{"compound": "alpha-rubidium azide", "system": "Ba substituting for Rb, 1/8 substitution", "method": "HSE06", "remark": "doubtful", "M_tot per cell [μ_B]": 0.250, "max. atomic spin moment m_s [μ_B]": 0.018}
{"compound": "B1 chromium nitride", "system": "Ir substituting for Cr, 1/16 substitution", "method": "LDA", "remark": "not the ground state; doubtful: the result may owe much to the strain of another method's geometry", "M_tot per cell [μ_B]": 33.89, "max. atomic spin moment m_s [μ_B]": 2.223}
{"compound": "CrGaB2O6", "space_group": "R-3", "system": "N substituting for O, 1 in 24", "method": "LAK", "remark": "doubtful", "M_tot per cell [μ_B]": 11, "max. atomic spin moment m_s [μ_B]": 2.873}
{"compound": "MnCa3N3", "space_group": "Cmcm", "system": "neutral N vacancy (6-fold site), 56-atom simulation cell", "method": "PBEsol", "remark": "doubtful: the moment doesn't fit the electron count, so bands are partly filled on this k-mesh", "M_tot per cell [μ_B]": 1.201, "max. atomic spin moment m_s [μ_B]": 1.388}